DFT results

Q: What does the study of adsorption in BEEF-vdW (on RPBE's structures) give for monoclinic Ti4CO5(11-1) surface in C2, #5 (slab: large)?
A: The BEEF-vdW ensemble uncertainty in the H adsorption energy is 0.09 eV.